First-principles data

TASK run on oxygen-vacancy–fluorine complex near the interface of an amorphous HfO2 film on amorphous SiO2, 1.5 Å into the amorphous SiO2 from interface 1 (remark: one site in one model; a metastable level in HSE06; the same calculation in HSE06 missed its lab check) finished: Et − Ev (+1/0), a-HfO2 = 4.50 eV, Et − Ev (0/-1), a-HfO2 = 4.20 eV
HISS run on an O vacancy with added 2 H near the interface of amorphous HfO2 on amorphous Al2O3, 0.1 Å into the amorphous Al2O3 from interface 1 (remark: one site in one model; the passivant doesn't stay bonded at the defect; includes a wider rearrangement of the stack; the same calculation in HSE06 missed its lab check) finished: Et − Ev (+4/+2), a-HfO2 = 3.76 eV